DFT results

Within r2SCAN+rVV10, polar orthorhombic (Pca21) Hf0.5Zr0.5O2 with La on 3.12% of the cation sites and Ta on 3.12% of the cation sites (stress-free, one quasi-random Hf15Zr15LaTaO64 cell, uniform polarization reversal with oxygen crossing the cation planes, through Pbcm) is found to have a transition-state volume per cation of 33.01 Å^3 and a calculated band gap (at the transition state) of 4.19 eV. polar o-ZrO₂ co-doped on the cation sublattice with Ga (3.12%) and Ta (3.12%) (unstressed, one Zr₃₀GaTaO₆₄ SQS, +P to −P along the lowest unconstrained path located, 32 f.u. switched) was studied in r2SCAN+rVV10, where its transition-state volume per cation equals 33.82 Å^3 and its calculated band gap (at the transition state) equals 4.40 eV. Pca21-phase Hf₀.₅Zr₀.₅O₂ doped with 3.12% Al and 3.12% Y (cation-site basis) and containing 1.56% compensating O vacancies (O-site basis) (zero stress, single Hf₁₅Zr₁₅AlYO₆₃ SQS, homogeneous polarization switching via the tetragonal phase) was studied in r2SCAN+rVV10, where its transition-state volume per cation equals 33.68 Å^3 and its calculated band gap (at the transition state) equals 4.38 eV. Within r2SCAN+rVV10, Ta/N co-substituted polar orthorhombic HfO₂, Ta at 3.12% of the cation sublattice and N at 1.56% of the anion sublattice (σ = 0, Hf₃₁TaO₆₃N SQS (one configuration), homogeneous P reversal through Pbcm, O anions traversing the metal planes) is found to have a transition-state volume per cation of 32.27 Å^3 and a calculated band gap (at the transition state) of 4.18 eV. Within r2SCAN+rVV10, polar orthorhombic (Pca21) Hf0.5Zr0.5O2 with La on 6.25% of the cation sites and compensating vacancies on 1.56% of the O sites ((111) film at +1% biaxial strain, one quasi-random Hf15Zr15La2O63 cell, uniform polarization reversal with the polar and spacer layers swapping roles) is found to have a transition-state volume per cation of 34.44 Å^3 and a calculated band gap (at the transition state) of 4.01 eV. Within r2SCAN+rVV10, rock salt Ga0.75Sc0.25N with B on 2.08% of the cation sites (stress-free, one quasi-random Ga35Sc12BN48 cell) is found to have a cell volume divided by the number of cation sites of 19.77 Å^3. Within r2SCAN+rVV10, polar orthorhombic (Pca21) ZrO₂ with Te on 3.12% of the cation sites (stress-free cell, one SQS of composition Zr₃₁TeO₆₄, uniform +P to -P reversal, polar ↔ spacer layers) (remark: the band's highest image may be no saddle; another path to the same state is lower) is found to have a transition-state volume per cation of 36.94 Å^3 and a calculated band gap (at the transition state) of 3.41 eV. Within r2SCAN+rVV10, polar orthorhombic (Pca21) Hf₀.₅Zr₀.₅O₂ with Ti on 6.25% of the cation sites ((111) thin film, -3% epitaxial strain, one Hf₁₅Zr₁₅Ti₂O₆₄ SQS supercell, lowest unconstrained path found for ferroelectric switching of 32 f.u.) is found to have a transition-state volume per cation of 32.04 Å^3 and a calculated band gap (at the transition state) of 3.53 eV. polar orthorhombic (Pca21) ZrO2 with Al on 6.25% of the cation sites and compensating vacancies on 1.56% of the O sites ((001) film at -3% biaxial strain, one quasi-random Zr30Al2O63 cell) was studied in r2SCAN+rVV10, where its cell volume divided by the number of cation sites equals 32.22 Å^3, its average anion off-centering along the polar direction, relative to the fluorite sites equals 0.254 Å and its average in-plane stress (positive = tensile, negative = compressive) equals -13.9 GPa. Within r2SCAN+rVV10, lanthanum-doped wurtzite AlN (8.33% of cation sites) ((0001) thin film, in-plane biaxial strain +2%, one Al₄₄La₄N₄₈ quasirandom supercell, homogeneous ferroelectric switching along the path through the planar h-BN-like configuration) is found to have a transition-state volume per cation of 20.77 Å^3, a ratio of lattice constants c/a at the transition state of 1.406 and a calculated band gap (at the transition state) of 2.82 eV. polar orthorhombic (Pca21) Hf0.5Zr0.5O2 with La on 12.5% of the cation sites and Ta on 12.5% of the cation sites (stress-free, one quasi-random Hf12Zr12La4Ta4O64 cell) was studied in r2SCAN+rVV10 (remark: the polar phase is strongly distorted), where its cell volume divided by the number of cation sites equals 35.33 Å^3 and its average anion off-centering along the polar direction, relative to the fluorite sites equals 0.172 Å. antipolar orthorhombic (Pbca) Hf₀.₅Zr₀.₅O₂ co-doped with 12.5 cat.% Lu and 12.5 cat.% Nb (fully relaxed, single Hf₁₂Zr₁₂Lu₄Nb₄O₆₄ SQS) was studied in r2SCAN+rVV10, where its cell volume divided by the number of cation sites equals 33.29 Å^3. Within r2SCAN+rVV10, polar o-Hf₀.₅Zr₀.₅O₂ co-doped on the cation sublattice with Lu (12.5%) and Ta (12.5%) (fully relaxed, single Hf₁₂Zr₁₂Lu₄Ta₄O₆₄ SQS) is found to have a cell volume divided by the number of cation sites of 33.54 Å^3 and an average anion off-centering along the polar direction, relative to the fluorite sites of 0.287 Å. Within r2SCAN+rVV10, antipolar orthorhombic Pbca ZrO₂ with a cadmium cation fraction of 3.12% and a compensating oxygen-vacancy concentration of 1.56% of O sites (fully relaxed, single Zr₃₁CdO₆₃ SQS) is found to have a cell volume divided by the number of cation sites of 33.79 Å^3. Within r2SCAN+rVV10, w-Al₀.₆₇Sc₀.₃₃N with 18.8% Hf and 6.25% compensating vacancies on the cation sublattice (fully relaxed, single Al₂₀Sc₁₆Hf₉N₄₈ SQS) is found to have a cell volume divided by the number of cation sites of 23.99 Å^3, an axial ratio c/a of 1.313 and an average internal structural parameter u of 0.4589. polar orthorhombic (Pca21) Hf₀.₅Zr₀.₅O₂ with Y on 6.25% of the cation sites and compensating vacancies on 1.56% of the O sites (film orientation (111), biaxial strain 0%, one Hf₁₅Zr₁₅Y₂O₆₃ SQS, switching path: uniform, via tetragonal) was studied in r2SCAN+rVV10, where its transition-state volume per cation equals 33.77 Å^3 and its calculated band gap (at the transition state) equals 4.19 eV. Within r2SCAN+rVV10, P21/c ZrO₂ with 6.25% of the cations replaced by Ge (lattice-matched to the polar phase's (111) plane under +3% biaxial strain, own minimum-energy orientation, cation disorder from a single Zr₃₀Ge₂O₆₄ SQS) is found to have a cell volume divided by the number of cation sites of 34.31 Å^3 and an average in-plane stress (positive = tensile, negative = compressive) of 1.3 GPa. Within r2SCAN+rVV10, gallium-doped Al₀.₆₇Sc₀.₃₃N, hexagonal BN-like polymorph with planarity enforced, 16.7% cation-site doping (epitaxially strained to the (0001) plane of the wurtzite phase at -2% biaxial strain, single Al₂₄Sc₁₆Ga₈N₄₈ SQS) is found to have a cell volume divided by the number of cation sites of 20.91 Å^3, an axial ratio c/a of 1.468 and an average in-plane stress (positive = tensile, negative = compressive) of -37.3 GPa. scandium-doped wurtzite GaN (8.33% of cation sites) ((0001) film, εxx = εyy = -2%, single SQS cell (Ga₄₄Sc₄N₄₈)) was studied in r2SCAN+rVV10, where its cell volume divided by the number of cation sites equals 22.44 Å^3, its axial ratio c/a equals 1.672, its average internal structural parameter u equals 0.3724 and its average in-plane stress (positive = tensile, negative = compressive) equals -8.8 GPa. Within r2SCAN+rVV10, polar orthorhombic (Pca21) Hf0.5Zr0.5O2 with Al on 6.25% of the cation sites and compensating vacancies on 1.56% of the O sites (clamped to the polar phase's (001) plane at -2% biaxial strain, in its own lowest orientation, one quasi-random Hf15Zr15Al2O63 cell) is found to have a cell volume divided by the number of cation sites of 33.20 Å^3 and an average in-plane stress (positive = tensile, negative = compressive) of -0.4 GPa. polar orthorhombic Hf₀.₅Zr₀.₅O₂ (space group Pca2₁) ((111) thin film, -3% epitaxial strain, one Hf₁₆Zr₁₆O₆₄ SQS supercell, lowest unconstrained path found for ferroelectric switching of 32 f.u.) was studied in r2SCAN+rVV10, where its transition-state volume per cation equals 32.36 Å^3 and its calculated band gap (at the transition state) equals 4.65 eV. t-phase Hf₀.₅Zr₀.₅O₂ (P42/nmc) with 18.8% In (cation-site basis) and 4.69% compensating O vacancies (O-site basis) (fully relaxed, single Hf₁₃Zr₁₃In₆O₆₁ SQS) was studied in r2SCAN+rVV10 (remark: the tetragonal cell is distorted, and is tetragonal only on average; nearer to cubic than to tetragonal), where its cell volume divided by the number of cation sites equals 33.35 Å^3. wurtzite Al0.75Sc0.25N with Ga on 8.33% of the cation sites ((0001) film at 0% biaxial strain, one quasi-random Al32Sc12Ga4N48 cell, lowest unconstrained path found for polarization reversal in 48 formula units) was studied in r2SCAN+rVV10, where its transition-state volume per cation equals 22.79 Å^3, its ratio of lattice constants c/a at the transition state equals 1.571 and its calculated band gap (at the transition state) equals 3.23 eV. Within r2SCAN+rVV10, lanthanum-doped wurtzite Al₀.₆₇Sc₀.₃₃N (16.7% of cation sites) ((0001) film, εxx = εyy = +2%, single SQS cell (Al₂₄Sc₁₆La₈N₄₈)) is found to have a cell volume divided by the number of cation sites of 26.49 Å^3, an axial ratio c/a of 1.445, an average internal structural parameter u of 0.4107 and an average in-plane stress (positive = tensile, negative = compressive) of 3.8 GPa. tetragonal HfO₂:Y,Ta (P42/nmc, 3.12% Y and 3.12% Ta relative to all cations) (fully relaxed, single Hf₃₀YTaO₆₄ SQS) was studied in r2SCAN+rVV10, where its cell volume divided by the number of cation sites equals 33.12 Å^3. non-polar orthorhombic (Pbcn) HfO2 with uncompensated vacancies on 4.69% of the O sites (fully relaxed Hf₃₂O₆₁ supercell) was studied in r2SCAN+rVV10, where its cell volume divided by the number of cation sites equals 35.91 Å^3. Within r2SCAN+rVV10, lutetium-doped wurtzite AlN (16.7% of cation sites) ((0001) thin film, in-plane biaxial strain -3%, one Al₄₀Lu₈N₄₈ quasirandom supercell, homogeneous ferroelectric switching along the path through the planar h-BN-like configuration) is found to have a transition-state volume per cation of 20.62 Å^3, a ratio of lattice constants c/a at the transition state of 1.582 and a calculated band gap (at the transition state) of 3.26 eV. polar orthorhombic (Pca21) Hf₀.₅Zr₀.₅O₂ with Sc on 6.25% of the cation sites and compensating vacancies on 1.56% of the O sites (Hf₁₅Zr₁₅Sc₂O₆₃ SQS (one configuration), (111) film strained biaxially by -1%, collective polarization reversal with role reversal of polar and spacer layers) was studied in r2SCAN+rVV10, where its transition-state volume per cation equals 33.19 Å^3 and its calculated band gap (at the transition state) equals 4.31 eV. polar orthorhombic (Pca21) Hf₀.₅Zr₀.₅O₂ with Ga on 6.25% of the cation sites and compensating vacancies on 1.56% of the O sites ((111) thin film, 0% epitaxial strain, one Hf₁₅Zr₁₅Ga₂O₆₃ SQS supercell, lowest unconstrained path found for ferroelectric switching of 32 f.u.) was studied in r2SCAN+rVV10, where its transition-state volume per cation equals 33.56 Å^3 and its calculated band gap (at the transition state) equals 4.08 eV. Within r2SCAN+rVV10, lanthanum-doped wurtzite Al₀.₇₅Sc₀.₂₅N (4.17% of cation sites) (stress-free, single Al₃₄Sc₁₂La₂N₄₈ special quasirandom structure, collective polarization reversal through the hexagonal-BN-like intermediate) is found to have a transition-state volume per cation of 22.18 Å^3, a ratio of lattice constants c/a at the transition state of 1.269 and a calculated band gap (at the transition state) of 2.07 eV. boron-doped zinc blende GaN, 20.8 at.% on the cation sublattice (fully relaxed, single Ga₃₈B₁₀N₄₈ SQS) was studied in r2SCAN+rVV10, where its cell volume divided by the number of cation sites equals 20.07 Å^3. Within r2SCAN+rVV10, tetragonal (P42/nmc) HfO2 with uncompensated vacancies on 1.56% of the O sites (clamped to the polar phase's (001) plane at 0% biaxial strain, in its own lowest orientation, Hf32O63 cell) is found to have a cell volume divided by the number of cation sites of 33.07 Å^3 and an average in-plane stress (positive = tensile, negative = compressive) of 0.7 GPa.